According to r2SCAN, K at an interstitial site in wurtzite InN has a nearest-neighbor K-N distance (charge state +1) of 2.39 Å.